Simulation summary

Compound; System; Functional; Mean length of the Si-Si bonds anchoring it to the surface, before the kick [Å]; Si-Br bond distance internal to the group, pre-kick [Å]; pre-recoil total Bader charge of the fragment [e]
Si(100)-(2×1), with one H on each dimer atom, then modified (H replaced by Br: 6.8 per nm²); recoil ejection of SiBr from the surface, kick along the outward normal to the group SiBr as a whole, which has 3 Si-Si bonds to the surface and whose Si lies 2.10 Å below the highest atom, 1.18 nm² cell at 0 K; r2SCAN; 2.37; 2.22; -0.06